Calculations on delafossite CuInO2 (space group R-3m) (-1% biaxial strain in the (10-10) plane) with PET-OMat-S (machine-learned potential) yield a lowest optical phonon at the zone centre (negative if imaginary) of 126.2 cm⁻¹.

Calculations on YScN2 (space group C2/m) with DFT-PBE yield a volume of 13.2 Å³ per atom.

Calculations on CaB2SnO6 (space group R-3) (at 3 GPa) with optB88-vdW (remark: doubtful) yield a hole mass (harmonic mean over directions) of 2.921 m_e.

Calculations on Fe2PtCo (space group Pmmm) with WC yield a density of states within about 0.2 eV of the Fermi level of 1.103 states/eV per atom, a mean Fermi velocity of 2.909 10⁵ m/s, a spin polarisation near the Fermi level of -44.78 % and a largest spin moment on one atom of 2.615 μB.